| formula | space group | case | functional | remark | result |
|---|---|---|---|---|---|
| HfZrTiGeO8 | I-4 | neutral Li interstitial, 24-atom cell | r2SCAN | - | net spin magnetic moment per cell 1 μ_B; largest local magnetic moment (spin contribution) 0.435 μ_B |
| TiWN2 | Pmm2 | neutral Ti-on-W antisite defect (Ti_{W}), 32-atom cell | mBJ | doubtful | net spin magnetic moment per cell 0.438 μ_B; largest local magnetic moment (spin contribution) 0.200 μ_B |
| wurtzite MgTe | P63mc | As substituting for Te, 1 in 18 | r2SCAN | - | net spin magnetic moment per cell 0.997 μ_B; largest local magnetic moment (spin contribution) 0.233 μ_B |
| PbFCl-type SrFBr | - | Te replacing Br (Te_{Br}), 1 in 8 | PBE | - | net spin magnetic moment per cell 1 μ_B; largest local magnetic moment (spin contribution) 0.315 μ_B |
| α-PbO2-type MgH2 | - | neutral vacancy on the H sublattice (V_{H}), 24-atom cell | PBEsol | doubtful | net spin magnetic moment per cell 0.000 μ_B; largest local magnetic moment (spin contribution) 0.000 μ_B |
| CsAlO2 | Fd-3m | neutral vacancy on the Al sublattice (V_{Al}), 32-atom cell | PBE | doubtful | net spin magnetic moment per cell 3 μ_B |
| Ga5AlN6 | P31m | neutral Al interstitial, 36-atom cell | PBE+D3(BJ) | - | net spin magnetic moment per cell 0.926 μ_B; largest local magnetic moment (spin contribution) 0.136 μ_B |
| InGaSeTe | - | Ge replacing Ga (Ge_{Ga}) in a sheet, 1 in 9 | PBEsol | doubtful | net spin magnetic moment per cell 0.500 μ_B; largest local magnetic moment (spin contribution) 0.070 μ_B |
| GeSi3O8 | C2 | neutral vacancy on the Si sublattice (V_{Si}) (site 1 of 2), 24-atom cell | PBEsol | - | net spin magnetic moment per cell 4 μ_B; largest local magnetic moment (spin contribution) 0.722 μ_B |
| LuSc2N3 | C2/m | Ba replacing Lu (Ba_{Lu}), 1 in 5 | PBEsol | doubtful: a missing or small moment may come from starting with too little spin, or none | net spin magnetic moment per cell 0.000 μ_B; largest local magnetic moment (spin contribution) 0.000 μ_B |
| 3C-SiC | F-43m | neutral Li interstitial (Li_{i}), 54-atom cell | r2SCAN | doubtful | net spin magnetic moment per cell 0.239 μ_B; largest local magnetic moment (spin contribution) 0.002 μ_B |
| HfTiO4 | P-421m | Nb substituting for Ti, 1 in 4 | LDA | - | net spin magnetic moment per cell 0.987 μ_B; largest local magnetic moment (spin contribution) 0.232 μ_B |
| K2TaNbO6 | P4/mmm | Ru replacing Nb (Ru_{Nb}), 1 in 4 | PBEsol | - | net spin magnetic moment per cell 3 μ_B; largest local magnetic moment (spin contribution) 1.730 μ_B |
| HfZrO4 | P-4m2 | Y replacing Hf (Y_{Hf}), 25% Y | PBEsol | - | net spin magnetic moment per cell 0.966 μ_B; largest local magnetic moment (spin contribution) 0.065 μ_B |
| ferroelectric LiNbO3 | - | Sn replacing Nb (Sn_{Nb}), 1 in 8 | PBE | doubtful | net spin magnetic moment per cell 1 μ_B |
| Cd4Zn2SSe5 | P3m1 | neutral Cd vacancy (site 3 of 4), 36-atom cell | WC | doubtful: the moment doesn't fit the electron count, so bands are partly filled on this k-mesh | net spin magnetic moment per cell 0.777 μ_B; largest local magnetic moment (spin contribution) 0.148 μ_B |
| Sc2O2S | P6_3/mmc | Ti replacing Sc (Ti_{Sc}), 1 in 12 | HSE06 | doubtful | net spin magnetic moment per cell 1 μ_B |
| MoSTe | - | P replacing S (P_{S}) in a sheet, 8.33% P | PBEsol | - | net spin magnetic moment per cell 1 μ_B; largest local magnetic moment (spin contribution) 0.129 μ_B |
| CdZnSSe | P3m1 | neutral vacancy on the Cd sublattice (V_{Cd}) (site 1 of 3), 36-atom cell | PBE | doubtful | net spin magnetic moment per cell 0.238 μ_B; largest local magnetic moment (spin contribution) 0.048 μ_B |
| BaMnO3 | P6_3mc | neutral vacancy on the Mn sublattice (V_{Mn}), 30-atom cell | PW91 | - | net spin magnetic moment per cell 11 μ_B; largest local magnetic moment (spin contribution) 2.618 μ_B |
| zinc-blende SiGe | - | neutral vacancy on the Ge sublattice (V_{Ge}), 32-atom cell | LDA | doubtful: the moment doesn't fit the electron count, so bands are partly filled on this k-mesh | net spin magnetic moment per cell 0.667 μ_B; largest local magnetic moment (spin contribution) 0.105 μ_B |
| Sr2TiSnO6 | C2/m | neutral vacancy on the Sr sublattice (V_{Sr}), 30-atom cell | PBE | doubtful: the moment doesn't fit the electron count, so bands are partly filled on this k-mesh | net spin magnetic moment per cell 1.497 μ_B; largest local magnetic moment (spin contribution) 0.154 μ_B |
| Ge3SiO8 | C2 | Bi replacing Ge (Bi_{Ge}) (site 2 of 2), 16.7% Bi | r2SCAN | - | net spin magnetic moment per cell 1 μ_B; largest local magnetic moment (spin contribution) 0.271 μ_B |
| GaAl2N3 | P6_3mc | neutral vacancy on the N sublattice (V_{N}) (next to 1 Al and 3 Ga), 48-atom cell | HSE06 | doubtful | net spin magnetic moment per cell 0.500 μ_B; largest local magnetic moment (spin contribution) 0.076 μ_B |
| InAlAsP | Pmm2 | neutral vacancy on the As sublattice (V_{As}), 32-atom cell | PBEsol | doubtful | net spin magnetic moment per cell 0.926 μ_B |
| Sn2S3Se | Imm2 | As replacing Se (As_{Se}), 1 in 4 | HSEsol | doubtful | net spin magnetic moment per cell 0.000 μ_B; largest local magnetic moment (spin contribution) 0.000 μ_B |
| Si6CN7 | Pm | middle pair | LDA | doubtful: the moment doesn't fit the electron count, so bands are partly filled on this k-mesh | net spin magnetic moment per cell 1.212 μ_B; largest local magnetic moment (spin contribution) 0.303 μ_B |
| In2Ga2Se3Te | P3m1 | Si replacing Ga (Si_{Ga}) (next to 1 In and 3 Se), 1 in 8 | r2SCAN+D3(BJ) | doubtful | net spin magnetic moment per cell 0.333 μ_B; largest local magnetic moment (spin contribution) 0.039 μ_B |
| GaAl2PAs2 | Cm | neutral vacancy on the Al sublattice (V_{Al}) (next to 2 As and 2 P), 36-atom cell | PBEsol | doubtful: the moment doesn't fit the electron count, so bands are partly filled on this k-mesh | net spin magnetic moment per cell 0.779 μ_B; largest local magnetic moment (spin contribution) 0.116 μ_B |
| BaSr4O5 | Immm | neutral vacancy on the O sublattice (V_{O}) (site 1 of 3), 30-atom cell | PBEsol | doubtful: the moment doesn't fit the electron count, so bands are partly filled on this k-mesh | net spin magnetic moment per cell 0.666 μ_B; largest local magnetic moment (spin contribution) 0.020 μ_B |
| BaB2S4 | Cc | neutral native B interstitial (B_{i}), 28-atom cell | PBEsol | - | net spin magnetic moment per cell 1 μ_B; largest local magnetic moment (spin contribution) 0.254 μ_B |
| KPd2O3 | R-3m | neutral vacancy on the K sublattice (V_{K}), 24-atom cell | PBEsol | doubtful: the moment doesn't fit the electron count, so bands are partly filled on this k-mesh | net spin magnetic moment per cell 0.500 μ_B; largest local magnetic moment (spin contribution) 0.058 μ_B |